transition-state theory on optB88-vdW//r2SCAN+rVV10 gives the reaction Hf(NMe2)4 → HfC8H24N4(H)* (in which the surface's O-H bond parts, with what it took from the surface in brackets; Hf(NMe2)4 = tetrakis(dimethylamido)hafnium) at a full inhibitor layer of CF3COOH (bound by CF3COOH + OH* → C2O2F3* + H2O; 4.2 per nm²), less one molecule per cell, on amorphous HfO$_{2}$ film surface with an areal OH density of 6.7/nm² (1.19 nm² supercell, gas pressure 10 Pa) (remark: not checked against measurements; from a constrained structure, not a true saddle; one patch of a glass that a learned potential made; the product can fall back, so it assumes a further step that takes 1 s; with estimated vibrations) a log10(net TOF / s⁻¹) at 150 °C, without competing reactions of -4.4, a log10(net TOF / s⁻¹) at 250 °C, without competing reactions of -7.5 and a log10(net TOF / s⁻¹) at 350 °C, without competing reactions of -9.6. transition-state theory on r2SCAN+rVV10 predicts that the reaction pyridine → C5H4N* + H* (by C-H scission) on pristine C54-TiSi$_{2}$(001) (1.57 nm² supercell, gas pressure 10 Pa) (remark: this method missed its lab check on sticking probabilities; assumes that the H is carried off; other bonds change too; the slab has a lower form) has a log10(net TOF / s⁻¹) at 150 °C, without competing reactions of 4.5, a log10(net TOF / s⁻¹) at 250 °C, without competing reactions of 4.4, a log10(net TOF / s⁻¹) at 350 °C, without competing reactions of 4.4 and a log10(net TOF / s⁻¹) at 450 °C, without competing reactions of 4.3. transition-state theory on r2SCAN+rVV10 gives the reaction [Cl]* + Ru(EtCp)2 → EtCp* + [Cl]Ru(EtCp) (Ru(EtCp)2 = bis(ethylcyclopentadienyl)ruthenium) at a full inhibitor layer of trichloro(propyl)silane (bound by Si(nPr)Cl3 → SiC3H7Cl2* + Cl*; 2.0 per nm²), less one molecule per cell, on clean Cu(111) (1.48 nm² supercell, gas pressure 10 Pa) (remark: not checked against measurements; a lower path may exist; from a constrained structure, not a true saddle; the products lie above the transition state; with estimated vibrations) a log10(net TOF / s⁻¹) at 150 °C, without competing reactions of -19.1, a log10(net TOF / s⁻¹) at 250 °C, without competing reactions of -14.8 and a log10(net TOF / s⁻¹) at 350 °C, without competing reactions of -12.1. transition-state theory on optB88-vdW//r2SCAN+rVV10 predicts that the reaction RuO4 → RuO3* + O* at a full inhibitor layer of 1,2,4-triazole (bound by triazole → C2H3N3*; 3.8 per nm²) on clean Ru(0001) (1.57 nm² supercell, gas pressure 10 Pa) (remark: not checked against measurements; no saddle was found; the product can fall back, so it assumes a further step that takes 1 s; the products lie above the transition state; with estimated vibrations) has a log10(net TOF / s⁻¹) at 150 °C, without competing reactions of -5.8, a log10(net TOF / s⁻¹) at 250 °C, without competing reactions of -4.7 and a log10(net TOF / s⁻¹) at 350 °C, without competing reactions of -4.0.